{"compound": "(2×1)-reconstructed Si(100) surface with each dimer atom capped by one H", "system": "surface Si atom (bonded to H and Si, and to 2 C of the adsorbate; 2.4 Å above the adsorbate-free surface's top heavy atom) beside reacted InMe3 (split into CH3In (on Si) and 2 × CH3 (on Si)), adsorption density 0.85 nm⁻²", "method": "r²SCAN on r²SCAN+rVV10 geometries", "remark": "other products may be lower", "initial-state Bader charge of Si (no core hole) [e]": 2.14, "Si Bader charge (core-hole state, incl. hole charge) [e]": 0.93}
{"compound": "OH-terminated α-cristobalite SiO2(101) bearing 4.9 single Si–OH groups per square nanometer", "system": "Si atom (in SiH3; bonded to 3 H, and to O of the surface) of the adsorbed product of the step O-H* + Si2H6 → O-SiH3* + SiH4, adsorption density 0.61 nm⁻²", "method": "r²SCAN on r²SCAN+rVV10 geometries", "remark": "the product may have lower forms", "initial-state Bader charge of Si (no core hole) [e]": 2.79, "Si Bader charge (core-hole state, incl. hole charge) [e]": 2.23, "change in adsorbate Bader electron population from the ground state to the core-hole state (overestimates electron transfer)": 0.23}